First-principles data

We ran PBE0-D3(BJ) on the gas-phase reaction SnMe3(OMe) → SnMe2(OMe) + Me and found that its R(Sn-C_LG) in the reactant, LG = leaving group is 2.142 Å, its total Wiberg-Mayer bond order to the leaving ligand is 0.86, its relaxed force constant (1/compliance constant) of the scissile bond is 213 N/m, its QTAIM charge of the leaving ligand in the reactant is -0.38 e and its electronic bond dissociation energy without fragment relaxation is 327 kJ mol⁻¹.